Q: What does PBE+D3(BJ) give for Sb8SeSTe10 [P-1]?
A: The energy relative to the composition-weighted average of Sb4SeTe5 and Sb4STe5 in their C2/m forms is 0.623 meV/atom.